1. Fe<sub>5</sub>Na<sub>3</sub>O<sub>9</sub> (space group C2/c): r2SCAN+U (remark: without LO-TO splitting) highest-frequency Γ mode without LO–TO splitting 741 cm^-1
2. weberite-type TaSm<sub>3</sub>O<sub>7</sub> (space group C222<sub>1</sub>): r2SCAN strongest IR peak position 289 cm^-1, IR intensity of the most intense mode 1522 km/mol, total infrared absorption intensity 12143 km/mol, highest infrared-active longitudinal optical mode frequency 862 cm^-1
3. C4H6AgN3 (space group I-42d): r2SCAN powder SHG coefficient 0.40 pm/V, maximum SHG coefficient d for parallel pump and harmonic polarizations 0.54 pm/V, Miller's delta 0.046 pm/V
4. Ba3In2P4 (space group C2/c): r2SCAN + SOC intrinsic S at T = 900 K (DOS scattering model) 595 uV/K
5. Ca<sub>4</sub>Mg[B<sub>4</sub>O<sub>6</sub>(OH)<sub>6</sub>](CO<sub>3</sub>)<sub>2</sub> (space group C2/m), holes: r2SCAN + SOC (remark: The holes are so heavy that they may hop rather than move in bands, which the calculation assumes) Seebeck coefficient α for a doping density of 1e+18/cm³ at 600 K 754 uV/K, Seebeck coefficient α for a doping density of 1e+19/cm³ at 600 K 556 uV/K, Seebeck coefficient α for a doping density of 1e+20/cm³ at 600 K 357 uV/K, Seebeck coefficient α for a doping density of 1e+21/cm³ at 600 K 160 uV/K
6. SnP<sub>3</sub>O<sub>9</sub> (space group P312), holes: HSE06 + SOC (remark: The holes are so heavy that they may hop rather than move in bands, which the calculation assumes) Seebeck coefficient α for a doping density of 1e+18/cm³ at 900 K 730 uV/K, Seebeck coefficient α for a doping density of 1e+19/cm³ at 900 K 531 uV/K, Seebeck coefficient α for a doping density of 1e+20/cm³ at 900 K 331 uV/K, Seebeck coefficient α for a doping density of 1e+21/cm³ at 900 K 114 uV/K
7. Mg<sub>2</sub>BN<sub>2</sub>Cl (space group Pbca), for T = 600 K: r2SCAN lattice thermal conductivity along the a axis 1.4 W/mK, lattice thermal conductivity along [010] 1.8 W/mK, κ<sub>L</sub> along c 1.7 W/mK
8. InI (space group Cmcm): r2SCAN and r2SCAN+rVV10 electronic part of the relative permittivity (ε<sub>el</sub>) 9.10, ionic contribution to the dielectric constant 35.4, refractive index n 3.02, birefringence Δn 0.272, electronic zero-frequency reflectivity R(0) 0.252, α<sub>e</sub> 12.5 Å³ per formula unit; vs expt.: electronic permittivity 7.7
9. Au<sub>2</sub>YSi<sub>2</sub> (space group I4/mmm): r2SCAN a-axis thermal pressure coefficient at 300 K 5.4 MPa/K, temperature derivative of thermal pressure in the b direction at 300 K 5.4 MPa/K, c-axis thermal pressure coefficient at 300 K 5.2 MPa/K
10. V<sub>4</sub>SrO<sub>9</sub> (space group P4/n): r2SCAN+U thermal expansion coefficient along the a axis at 300 K 2.3 ppm/°C, linear thermal expansion coefficient α<sub>b</sub> at 300 K 2.3 ppm/°C, α<sub>c</sub>(300 K) 34.0 ppm/°C
11. RbGd3F10 (space group P63mc): r2SCAN E<sub>form</sub> -4.2 eV per atom
12. IrAgS<sub>2</sub> (space group P2<sub>1</sub>/m): r2SCAN calculated lowest direct bandgap 1.31 eV, calculated SOC-corrected band gap 1.08 eV
13. MgCu<sub>2</sub>SiSe<sub>3</sub>S (space group Cm), n-type carriers: HSE06 + SOC (S²σ/τ)_max at T = 300 K subject to abs(S) ≥ 100 μV/K 1.8 ×10¹⁰ W/(m K² s), (S²σ/τ)_max at T = 600 K subject to abs(S) ≥ 100 μV/K 4.8 ×10¹⁰ W/(m K² s)
14. AlMnLa<sub>3</sub>Se<sub>7</sub> (space group P6<sub>3</sub>): r2SCAN+rVV10 average on-site force constant of La 103 N/m, average on-site force constant of Mn 63 N/m, average on-site force constant of Al 180 N/m, average on-site force constant of Se 101 N/m
15. TiCa<sub>2</sub>O<sub>4</sub> (space group Fddd): r2SCAN average vibrational frequency of the calcium atoms 216 cm^-1, average vibrational frequency of the titanium atoms 384 cm^-1, average vibrational frequency of the oxygen atoms 404 cm^-1
16. RbSnIO6 (space group P6322), at 300 K: r2SCAN frequency at 50% cumulative lattice thermal conductivity for 100 nm grains 77 cm^-1, frequency at 90% cumulative lattice thermal conductivity for 100 nm grains 234 cm^-1